Computed values

- Mo/Mo(2 ML)/Ru(0001) (single adatom, pseudomorphic film): DFT (PBEsol) (remark: the same calculation in r2SCAN+rVV10 missed its lab check on metal adatoms; the adatom is partly embedded, or the surface buckles under it; the added element's arrangement is assumed) adsorption energy relative to the free atom (negative = bound) -5.615 eV
- Si–N bond rupture upon H3PO4 attack on the silicon nitride model compound Si(NH2)3-NH2 in aqueous media, no further explicit waters, etchant at 1 mol/L, associative path: ωB97M-V/C-PCM//B3LYP-D4 (remark: this method missed its lab check; the change with temperature is unreliable; ωB97M-V's Si-N barriers are far below those from measured etch rates) log₁₀(k_TST/s⁻¹) per bond (80 °C, [etchant] = 1 M) 9.3, log₁₀(k_TST/s⁻¹) per bond (160 °C, [etchant] = 1 M) 9.9
- rutile GeO2 [P4_2/mnm], palladium replacing germanium, in its lowest form at each charge: r2SCAN meta-GGA (remark: not checked against measurements) V_rel (q = 0) 4.0 Å³, formation energy sensitivity to equibiaxial tensile strain in the (001) plane for the defect with charge 0, ∂E_form/∂ε -38 meV/%, ∂E_form/∂ε for [100] uniaxial loading with free lateral relaxation, tensile strain positive, charge 0 -10 meV/%
- a-InGaZnO (In:Ga:Zn = 3:1:1), Zn atom (bonded to 4 O; 3.99 Å from the defect) at interstitial H (charge -1; as H on metal; nearest metals Zn at 1.6 Å, Ga at 1.8 Å, In at 3.1 Å, In at 3.3 Å and In at 3.3 Å): r2SCAN meta-GGA (remark: such values missed their lab check; a learned potential made the glass; usually not the lowest form at this charge) QCC C_Q for Zn-67 22.9 MHz, electric field gradient asymmetry parameter 0.68